| crystal | symmetry | system | method | remark | result |
|---|---|---|---|---|---|
| UO2Cl2 | Pnma | F on O's site | r²SCAN, against HSE06's band edges | - | defect's deepest level, from the nearer band edge 1.33 eV; donor level below the conduction-band bottom 2.10 eV; defect's acceptor level, above the valence-band top 3.26 eV |
| rhombohedral ErKTe$_{2}$ | #166 | Sb$_{\mathrm{Te}}$ | r²SCAN+rVV10, against HSE06's band edges | 4f levels left out | defect's deepest level, from the nearer band edge 0.57 eV; dopant's acceptor level above the valence-band top 0.57 eV |
| monoclinic InAg$_{3}$F$_{6}$ | #14 | H$_{\mathrm{i}}$ | r²SCAN, against HSE06's band edges | - | defect's deepest level, from the nearer band edge 0.32 eV; defect's donor level, below the conduction-band bottom 0.32 eV; defect's acceptor level, above the valence-band top 2.42 eV |
| orthorhombic Cu$_{2}$SO$_{4}$ | #70 | N$_{\mathrm{O}}$ | r²SCAN, against HSE06's band edges | - | defect's deepest level, from the nearer band edge 1.27 eV; defect's donor level, below the conduction-band bottom 3.07 eV; dopant's acceptor level above the valence-band top 1.27 eV |
| orthorhombic perovskite SnCdO$_{3}$ | - | H$_{\mathrm{i}}$ | a hydrogen-like model (on r²SCAN's band mass) | - | defect's deepest level, from the nearer band edge 0.01 eV; interstitial hydrogen's donor level below the conduction-band bottom 0.01 eV |
| Rb2GeSe3 | C2/m | As on Se's site | r²SCAN+rVV10, against HSE06's band edges | - | defect's deepest level, from the nearer band edge 1.03 eV; defect's donor level, below the conduction-band bottom 1.51 eV; dopant's acceptor level above the valence-band top 1.41 eV |
| tetragonal Sn$_{2}$RbCl$_{5}$ | #140 | S$_{\mathrm{Cl}}$ | r²SCAN+rVV10, against HSE06's band edges | - | defect's deepest level, from the nearer band edge 1.19 eV; dopant's acceptor level above the valence-band top 1.19 eV |
| Y2ZnS4 | Fd-3m | interstitial H | r²SCAN, against HSE06's band edges | - | defect's deepest level, from the nearer band edge 0.09 eV; defect's donor level, below the conduction-band bottom 0.09 eV; interstitial hydrogen's acceptor level above the valence-band top 1.56 eV |
| trigonal Th$_{3}$LaN$_{5}$ | #156 | V$_{\mathrm{N}}$ | r²SCAN, against HSE06's band edges | - | defect's deepest level, from the nearer band edge 0.61 eV |
| BaSnS3 | Pnma | interstitial H | r²SCAN+rVV10, against HSE06's band edges | - | defect's deepest level, from the nearer band edge 0.15 eV; defect's donor level, below the conduction-band bottom 0.15 eV; interstitial hydrogen's acceptor level above the valence-band top 1.69 eV |